DFT-r2SCAN gives TbZrVO6 (space group P2/c, monoclinic) a cell volume per atom of 12.0 Å^3/atom.